Computed values

the 180° domain wall on (010) in polar orthorhombic (Pca21) Hf0.958Si0.042O2, with the tetragonal pattern kept and the polar layers in register, one random arrangement of 216 sites / r²SCAN on r²SCAN+rVV10 geometries (remark: not checked against measurements; the walls aren't all flat) / areal energy density of the domain wall 114 mJ/m² / mean barrier for the wall to move one step, held flat (with oxygen staying in its cation tetrahedron) 103 mJ/m²